DFT results

At the DFT-r2SCAN level, Ba4AlNbO8 in P21/c shows an electron effective mass along b of 0.66 m0 and an electron effective mass along [100] of 13 m0. At the DFT-r2SCAN level, AgCuVO4 in Pnma shows a density-of-states mass of conduction electrons of 19 m0, an effective DOS Nc (T = 300 K) of 2.1e+21 cm^-3, an energy separation to the next conduction band of the same spin of 0.00 eV, an effective mass (holes) of 6.2 m0, a density-of-states mass md* for holes of 8.6 m0 and a VB effective density of states at 300 K of 6.3e+20 cm^-3.